Within r2SCAN ΔSCF on r2SCAN+rVV10 geometries, an N atom (bonded to 2 C, and to Si of the surface) of intact adsorbed pyridine on amorphous SiO2 surface with F at an areal density of 4.1 atoms/nm² (coverage 0.69 per nm²) (remark: not checked against measurements; one small patch, and a learned potential made the glass; the surface is metastable, as it has a lower form) is found to have a core-level N 1s binding-energy shift (relative to N bonded to 2 C in gaseous pyridine) of 1.62 eV, an initial-state part of the N 1s shift (relative to N bonded to 2 C in gaseous pyridine) of 2.59 eV and a final-state (screening) part of the N 1s shift (relative to N bonded to 2 C in gaseous pyridine) of -0.97 eV.